DFT results

## diamond cubic Si in Fd$\bar{3}$m, sodium in an interstitial position (Na$_{i}$)
r2SCAN with HSE06 band edges + a hydrogenic model with r2SCAN's band mass results
remark: a lower state may be missing
donor level (+/0) above E$_{v}$: 1.11 eV
donor level (+/0) below E$_{c}$: 0.03 eV
measured: Si (Fd-3m): defect level below the conduction band 0.032 eV (for Na, donor, interstitial, ion-implanted, annealed 670 C), defect level below the conduction band 0.032 eV (for Na, donor, interstitial, implanted, annealed 720 C)

## 4H-SiC in P6$_{3}$mc, titanium in an interstitial position (Ti$_{i}$), total magnetization (μB): 3 for q = +1, 2 for q = 0
DD-r2SCAN results
remark: the spin is unsure
donor level (+/0) above E$_{v}$: 3.00 eV
donor level (+/0) below E$_{c}$: 0.50 eV

## Re-for-B substitution in a suspended h-BN monolayer
rev-vdW-DF2 results
remark: such values missed their lab check
donor level (+/0) above E$_{v}$: 1.13 eV
ε(+1/0) vs. vacuum: -4.84 eV
acceptor level (0/−) above E$_{v}$: 4.06 eV
ε(0/-1) vs. vacuum: -1.92 eV

## Si on Ga's site in free-standing monolayer GaSe
dielectric-dependent range-separated hybrid r2SCAN results
remark: one charge is never the lowest in HSE06 (negative U); such values missed their lab check
donor level (+/0) above E$_{v}$: 2.60 eV
donor level (+/0) below E$_{c}$: 1.14 eV
ε(+1/0) vs. vacuum: -4.19 eV
acceptor level (0/−) above E$_{v}$: 2.56 eV
acceptor level (0/−) below E$_{c}$: 1.18 eV
ε(0/-1) vs. vacuum: -4.24 eV

## cubic Y$_{2}$O$_{3}$ in Ia$\bar{3}$, silver in an interstitial position (Ag$_{i}$)
r2SCAN with HSE06 band edges results
remark: a lower state may be missing; less sure for a partly filled d or f shell; the carriers may be the host's own; the host's gap may be too narrow
double donor level (2+/+) above E$_{v}$: 1.03 eV
double donor level (2+/+) below E$_{c}$: 4.62 eV

## monoclinic HfO$_{2}$, hafnium-site tantalum (Ta$_{Hf}$), lowest-energy configuration for each charge state
DD-r2SCAN results
remark: not checked against measurements
acceptor level (0/−) above E$_{v}$: 5.63 eV
pressure dependence of the (0/-1) level above E$_{V}$, d(E$_{T}$ − E$_{V}$)/dP: 25 meV/GPa
pressure coefficient of the energy separation from the (0/-1) level up to the CBM: -17 meV/GPa

## rutile MgF$_{2}$ in P4$_{2}$/mnm, fluorine-site sulfur (S$_{F}$)
G₀W₀@r2SCAN + r2SCAN relaxation energies results
remark: a charge may not be stable; the host's gap may be too narrow; not converged with the cell's size; not checked against measurements
donor level (+/0) above E$_{v}$: 4.65 eV

## vacancy of Sn beside a vacancy of S in free-standing monolayer 1T-SnS2
r2SCAN+rVV10 with spin–orbit coupling results
remark: an unsure charge correction; such values missed their lab check
transition level (0/2−) above E$_{v}$: 2.07 eV
transition level (0/2−) below E$_{c}$: -0.11 eV
ε(0/-2) vs. vacuum: -5.04 eV

## β-Si3N4 in P63/m, interstitial H, net spin 1 μB at charge 0 and 0 μB at charge -1, in a metastable form at charge -1
hybrid DFT (HSE06) results
remark: one charge is never the lowest (negative U)
acceptor level (0/−) above E$_{v}$: 2.80 eV
acceptor level (0/−) below E$_{c}$: 2.97 eV

## wurtzite GaN, nitrogen-site fluorine (F$_{N}$)
hybrid DFT (HSE06) results
remark: the host's gap may be too narrow
transition level (2+/0) above E$_{v}$: 2.72 eV
transition level (2+/0) below E$_{c}$: 0.49 eV

## normal spinel MgAl$_{2}$O$_{4}$, magnesium-site arsenic (As$_{Mg}$)
hybrid DFT (HSE06) results
remark: the host's gap may be too narrow
transition level (3+/+) above E$_{v}$: 2.95 eV
transition level (3+/+) below E$_{c}$: 4.23 eV
donor level (+/0) above E$_{v}$: 4.64 eV
donor level (+/0) below E$_{c}$: 2.55 eV
acceptor level (0/−) above E$_{v}$: 5.58 eV
acceptor level (0/−) below E$_{c}$: 1.60 eV

## a vacancy of Pd in free-standing monolayer PdS2 (pentagonal)
dielectric-dependent range-separated hybrid r2SCAN results
remark: such values missed their lab check
donor level (+/0) above E$_{v}$: 0.30 eV
donor level (+/0) below E$_{c}$: 2.46 eV
ε(+1/0) vs. vacuum: -6.23 eV
acceptor level (0/−) above E$_{v}$: 1.53 eV
acceptor level (0/−) below E$_{c}$: 1.23 eV
ε(0/-1) vs. vacuum: -5.00 eV

## monoclinic Ga$_{2}$O$_{3}$, oxygen-site silicon (Si$_{O}$), 4i site, CN = 3 (Ga), mean d = 1.87 Å
r2SCAN with HSE06 band edges results
remark: an unsure finite-size correction; the host's gap may be too narrow
transition level (4+/2+) above E$_{v}$: 3.16 eV
transition level (4+/2+) below E$_{c}$: 1.04 eV

## Al on W's site in free-standing monolayer 2H-WS2
r2SCAN+rVV10 with spin–orbit coupling results
remark: such values missed their lab check
donor level (+/0) above E$_{v}$: -0.18 eV
donor level (+/0) below E$_{c}$: 1.90 eV
ε(+1/0) vs. vacuum: -5.91 eV
acceptor level (0/−) above E$_{v}$: 0.86 eV
acceptor level (0/−) below E$_{c}$: 0.85 eV
ε(0/-1) vs. vacuum: -4.86 eV

## Si2ON2 in Cmc21, La on Si's site
G₀W₀@r2SCAN + r2SCAN relaxation energies results
remark: the carriers may be the host's own; less sure for a partly filled d or f shell; the host's gap may be too narrow; not converged with the cell's size; not checked against measurements
acceptor level (0/−) above E$_{v}$: 2.24 eV

## an extra Co atom in amorphous SiO2, mean over cells' lowest sites
DFT (r2SCAN) results
remark: not checked against measurements; a learned potential made the glass; charge or spin leaves the guest in some cells; inside a band
triple donor level (3+/2+) above E$_{v}$: -1.15 eV